Formula & Symmetry & Case & Method & Remark & Result \\
\hline
Ti2AgCu & P4mm & - & GGA-PBEsol & without LO-TO splitting & top zone-centre optical mode 305 cm-1 \\
delta-AuSn & P63/mmc & -1.2% biaxial strain in the (0001) plane & GGA-PBEsol & - & mean density of states in a window of roughly ±0.2 eV centred on E$_F$ 0.329 states/eV per atom; average Fermi velocity 11.52 10⁵ m/s; E(ε) − E(0) 3.378 meV atom⁻¹; mean in-plane normal stress in the tension-positive convention -1.989 GPa \\
Sc$_2$Se$_2$Te & Immm & - & MACE-MPA-0+D3(BJ) (machine-learned potential) & - & formation energy per atom -1.57 eV/atom \\
Al$_2$Ca$_3$As$_4$ & C2/c & - & r2SCAN meta-GGA & - & static k value 17.8 \\
Al$_6$PdCuSr$_2$ & Amm2 & - & PET-MAD-S 1.6 (machine-learned potential) & - & formation energy per atom -0.44 eV/atom \\
MgSnSe$_2$ & P6$_3$mc & +1.6% uniaxial strain along [1-100] & rVV10 & - & lowest optical phonon frequency at Γ (imaginary shown as negative) 19.62 cm-1 \\
V$_3$Ta$_2$HfC$_6$ & P4/mmm & - & r2SCAN meta-GGA & - & calculated density 10.21 g/cc; nearest-neighbor distance averaged over all atoms 2.164 Å; length of lattice vector a 3.091 Å; unit-cell edge length c 13.03 Å; average nearest-neighbor distance at the 6-coordinate V site 2.181 Å \\
ordered Sr$_2$NBr$_{0.5}$I$_{0.5}$ & R$\bar{3}$m & - & r2SCAN+SOC & - & formation energy per atom -1.46 eV/atom \\
FeMn3B2 & Fmm2 & - & r2SCAN meta-GGA & - & length of lattice vector a 4.027 Å; cell parameter along the b axis 7.002 Å; unit-cell edge length c 7.225 Å; calculated density 7.899 g/cc; nearest-neighbor distance averaged over all atoms 2.102 Å; minimum distance from Mn to its nearest neighbors 2.135 Å \\
InZr$_2$C & R3m & - & HSE06 hybrid DFT & - & mean density of states in a window of roughly ±0.2 eV centred on E$_F$ 0.209 states/eV per atom; average Fermi velocity 6.764 10⁵ m/s \\
Al$_4$Ti$_2$Ta & I4/mmm & - & r2SCAN meta-GGA & - & 300 K lattice-scattering resistivity in the basal plane 64.14 uOhm cm; c-axis electron-phonon resistivity at room temperature 23.88 uOhm cm; λ$_{ep}$ 0.355; electronic mean free path at room temperature 4.878 nm \\
GaZn$_2$CaSi & I$\bar{4}$m2 & - & GGA-PBEsol & - & electrical resistivity at 300 K 14.3 uOhm cm \\
ordered Al$_{0.75}$Ga$_{0.25}$As$_{0.5}$Sb$_{0.5}$ & C2 & - & WC & doubtful: it includes the strain energy of another functional's geometry & alloy formation enthalpy from the I$\bar{4}$2d parent compounds Al$_2$AsSb and Ga$_2$AsSb 2.463 meV atom⁻¹ \\
Cs2PdS2 & Immm & - & r2SCAN+D3(BJ)-ATM & - & lowest optical phonon frequency at Γ (imaginary shown as negative) 47.13 cm-1; orientationally averaged electronic relative permittivity ε$_r$,∞ 5.434; polarization-averaged long-wavelength refractive index 2.331 \\
SnIn$_2$CaO$_6$ & R3 & at 3 GPa & HISS & without LO-TO splitting & top zone-centre optical mode 676 cm-1 \\
LaAsS$_2$ & Cm & - & mTASK & - & harmonic mean of the directional hole effective masses 2.212 m_e \\